Computed values

According to LDA (VWN), CrNi3 in R-3m, rhombohedral has a calculated Eg of 0.0 eV. According to r²SCAN, Pb8Se7Te in C2/m, monoclinic (-1% biaxial strain in the (100) plane) has a distance from tellurium to the furthest atom in its first coordination sphere of 3.191 Å and an ε⊥ (normal to the (100) plane) of 1.034 %. According to PET-OMat-S (machine-learned potential), VSi5C5Sn in Cm, monoclinic (remark: without LO-TO splitting) has a highest Γ-point phonon frequency of 888 cm⁻¹. According to LDA, a free-standing 2D crystal of GeBi2Se2Te2 (remark: doubtful) has a CBM depth below vacuum of 5.7 eV. At the revPBE level, B1 zirconium carbide shows a density of states within about 0.2 eV of the Fermi energy of 0.153 states/eV per atom and an average band velocity magnitude at EF of 5.659 10⁵ m/s. According to PBE+D3(BJ), SrCd2Ag in P4/mmm (remark: doubtful: it includes the strain energy of another functional's geometry) has a formation enthalpy of -0.2 eV/atom. According to PBEsol0, rhombohedral barium titanate (-1.5% uniaxial strain along [0001], other dimensions held) has a calculated Eg of 4.7 eV. Experimentally, unstrained BaTiO3 (tetragonal perovskite) has a band gap of 3.2 eV (approximate value). According to PBE+D3(BJ), CaCu2O2 in I41/amd, tetragonal (-2% biaxial strain in the (001) plane) has a calculated minimum direct band gap of 1.454 eV. According to MACE-MPA-0 (machine-learned potential), AuNiSn2 in P-31m has an elastic stiffness constant C44 of 31.83 GPa, a Poisson's ratio (Voigt–Reuss–Hill average) of 0.349, a polycrystalline longitudinal sound velocity of 3.556 km s⁻¹, a S-wave velocity of the polycrystalline material of 1.712 km s⁻¹ and a Debye temperature from elastic wave velocities of 208.7 K. At the PBEsol level, Fe2CoPd in Pmmm, orthorhombic (-1.5% biaxial strain in the (010) plane, other dimensions held) shows a density of states within about 0.4 eV of the Fermi energy of 0.788 states/eV per atom, a DOS spin polarization near EF of -54.29 %, a maximum local spin moment of 2.748 μB, an energy relative to the unstrained structure of 8.037 meV per atom and a mean biaxial stress (tension positive) of -7.255 GPa. According to RPBE, Co3NiCu2 in Cm, monoclinic (+1% uniaxial strain along [010]) has a density of states within about 0.2 eV of the Fermi energy of 0.979 states/eV per atom, a DOS spin polarization near EF of -66.41 % and a maximum local spin moment of 1.693 μB. At the PBE level, W2Sn2S7Se in Pm, monoclinic shows a density of states within about 0.4 eV of the Fermi energy of 0.334 states/eV per atom. According to LAK, ZrMoCoSi2 in I-4m2, tetragonal (+1% biaxial strain in the (001) plane) has a net spin moment of 0.6 Bohr magnetons per atom. At the PBEsol level, InGa3Sb4 in Amm2, orthorhombic shows a mean atomic volume of 30 Å3/atom. At the LAK level, Pb2ZrGeO6 in I4mm, tetragonal (Amm2 order with 100% unlike pairs) (remark: doubtful: it includes the strain energy of another functional's geometry) shows an energy per atom referenced to the Pmm2 atomic arrangement of -7.522 meV per atom. At the SevenNet-0 (machine-learned potential) level, FeCoNi2 in Pmm2, orthorhombic shows a shear modulus (VRH average) of 47.86 GPa, an E_Hill of 129.6 GPa, a Poisson's ratio (Voigt–Reuss–Hill average) of 0.354, a polycrystalline longitudinal sound velocity of 4.931 km s⁻¹, a S-wave velocity of the polycrystalline material of 2.341 km s⁻¹ and a Debye temperature from elastic wave velocities of 352.2 K. According to PBEsol, CuMnO2 in P-1, triclinic has a calculated Eg of 0.8 eV. At the PBE level, Fe2Al in Cmmm, orthorhombic shows a calculated Eg of 0.0 eV. According to PET-OMat-S (machine-learned potential), NaCl-type lanthanum antimonide (+2% biaxial strain in the (001) plane) (remark: without LO-TO splitting) has a highest Γ-point phonon frequency of 116 cm⁻¹. According to PET-OMat-S (machine-learned potential), Ni3Sn4 in C2/m (-1% biaxial strain in the (100) plane) has an energy relative to the unstrained structure of 1.669 meV per atom and a mean biaxial stress (tension positive) of -1.522 GPa. According to PBEsol, FeSbO4 (iron antimonate) in Cmmm, orthorhombic (+2.4% uniaxial strain along [010]) has a max. Γ phonon freq. (computed cell) of 684.1 cm⁻¹, a maximum local spin moment of 3.699 μB, an energy relative to the unstrained structure of 4.080 meV per atom and an axial stress under uniaxial loading (tensile positive) of 4.700 GPa. At the r2SCAN+rVV10 level, MoRu3 in Pm-3m, cubic shows an elastic stiffness constant C44 of 237.7 GPa, a Poisson's ratio (Voigt–Reuss–Hill average) of 0.272, a polycrystalline longitudinal sound velocity of 6.878 km s⁻¹, a S-wave velocity of the polycrystalline material of 3.848 km s⁻¹ and a Debye temperature from elastic wave velocities of 529.3 K. At the PBE level, MnCo in R-3m, rhombohedral (+2% uniaxial strain along [11-20]) shows a density of states within about 0.4 eV of the Fermi energy of 1.630 states/eV per atom, a DOS spin polarization near EF of 5.94 %, a maximum local spin moment of 0.711 μB, an energy relative to the unstrained structure of 4.169 meV per atom and an axial stress under uniaxial loading (tensile positive) of 6.281 GPa. According to r²SCAN, Ge2STe in Cm, monoclinic has a mean atomic volume of 25 Å3/atom.